First-principles data

As2TaOsO8 in I-4 was studied in SevenNet-0 (machine-learned potential), where its frequency of the lowest Γ-point optical mode (negative values denote imaginary frequencies) equals -206.5 cm⁻¹.